We ran DFT (PBEsol) on Pd2CuSn in No. 123 and found that its resistivity times mean free path, ρλ (in the basal plane) is 13.44 10⁻¹⁶ Ω m² and its resistivity times mean free path, ρλ (along c) is 7.047 10⁻¹⁶ Ω m².
When W in Im-3m (-0.5% uniaxial strain along [111]) is calculated with optB86b-vdW, the resistivity times mean free path, ρλ (in the basal plane) is 8.185 10⁻¹⁶ Ω m², the resistivity times mean free path, ρλ (along c) is 8.028 10⁻¹⁶ Ω m², the energy relative to the unstrained cell is 0.394 meV/atom and the uniaxial stress, positive in tension is -1.768 GPa.
When Au2PdSn in No. 160 is calculated with r2SCAN meta-GGA, the resistivity times mean free path, ρλ (in the basal plane) is 11.10 10⁻¹⁶ Ω m² and the resistivity times mean free path, ρλ (along c) is 10.59 10⁻¹⁶ Ω m².
We ran DFT (PBEsol) on CuO in No. 131 ([001] axis strained by +2.4%, remaining dimensions unchanged) and found that its resistivity times mean free path, ρλ (in the basal plane) is 16.27 10⁻¹⁶ Ω m², its resistivity times mean free path, ρλ (along c) is 8.116 10⁻¹⁶ Ω m², its energy relative to the unstrained cell is 6.847 meV/atom and its uniaxial stress, positive in tension is 8.395 GPa.
We ran DFT (PBEsol) on Ba3Mg2Zn in No. 123 and found that its resistivity times mean free path, ρλ (in the basal plane) is 16.42 10⁻¹⁶ Ω m², its resistivity times mean free path, ρλ (along c) is 19.67 10⁻¹⁶ Ω m², its Poisson's ratio (Hill average) is 0.232, its longitudinal speed of sound in a polycrystal is 3.020 km/s, its transverse speed of sound in a polycrystal is 1.784 km/s and its elastic Debye temperature is 177.3 K.
We ran DFT (PBEsol) on La3Zn2Ga in No. 123 and found that its resistivity times mean free path, ρλ (in the basal plane) is 11.82 10⁻¹⁶ Ω m², its resistivity times mean free path, ρλ (along c) is 14.47 10⁻¹⁶ Ω m², its Poisson's ratio (Hill average) is 0.291, its longitudinal speed of sound in a polycrystal is 3.607 km/s, its transverse speed of sound in a polycrystal is 1.959 km/s and its elastic Debye temperature is 221.9 K.
When SrHf2Pt2 in No. 139 is calculated with DFT (PBEsol), the resistivity times mean free path, ρλ (in the basal plane) is 16.75 10⁻¹⁶ Ω m², the resistivity times mean free path, ρλ (along c) is 26.12 10⁻¹⁶ Ω m², the Poisson's ratio (Hill average) is 0.327, the longitudinal speed of sound in a polycrystal is 3.732 km/s, the transverse speed of sound in a polycrystal is 1.893 km/s and the elastic Debye temperature is 222.6 K.
We ran DFT (PBEsol) on ZrAl2Si2 in No. 164 and found that its resistivity times mean free path, ρλ (in the basal plane) is 24.25 10⁻¹⁶ Ω m², its resistivity times mean free path, ρλ (along c) is 99.91 10⁻¹⁶ Ω m², its Poisson's ratio (Hill average) is 0.297, its longitudinal speed of sound in a polycrystal is 6.696 km/s, its transverse speed of sound in a polycrystal is 3.597 km/s and its elastic Debye temperature is 457.5 K.